DFT results

compound  space group  system  theory  remark  theoretical smallest direct gap [eV]  observed
ScNiGe  Pnma  (010)-oriented surface, 4.0 Å thick film  HSE06  -  0.569  -
AlBN2  R3m  (11-20)-oriented surface, 7.1 Å thick film  PBEsol  -  2.269  -
BaNiF6 (barium hexafluoronickelate(IV))  -  (11-20) slab, ~11 Å thick  HSE06  -  3.691  -
InGaAlAs3  P3m1  (11-20)-oriented surface, 10.3 Å thick film  LDA  -  0.955  -
Cd2HgS3  Cmc21  (010) surface, 3.6 Å film  vdW-DF2  -  1.737  -
BaCaCdAsBi  Cmc21  (100)-oriented surface, 9.1 Å thick film  PBEsol  -  0.550  -
Cs2CaI4  I4/mmm  (100)-oriented surface, 15.1 Å thick film  HISS  -  4.995  -
Ag3Cd2BiO6  C2/m  (010)-oriented surface, 5.1 Å thick film  WC  doubtful: the gap is so narrow that the bands may be crossed or inverted  0.157  -
YAgS2  C2/m  (001)-oriented surface, 12.2 Å thick film  HISS+SOC  -  2.296  -
BeAg2SnSe4  I-4  (100)-oriented surface, 8.8 Å thick film  HSE06  -  1.767  -
Li3NbO4 (lithium orthoniobate)  Pmn21  (010)-oriented surface, 11.2 Å thick film  HISS  -  7.373  -
Rb2MgClBr3  Immm  (100) surface, 10.0 Å film  HSE12+SOC  -  5.266  -
Cu2GeS2Se  Imm2  (010)-oriented surface, 22.4 Å thick film  HISS  -  1.158  -
Cu2HfSe2Te  C2/m  -  vdW-DF2  -  0.549  -
ordered HfS1.5Te0.5  C2/m  2D sheet, 3 layers thick  HISS+SOC  -  0.837  -
anatase TiO2  I41/amd  (101) surface, 14.0 Å film  HSE12s  -  4.845  bulk TiO2 (anatase, I41/amd): smallest direct gap = 3.5 eV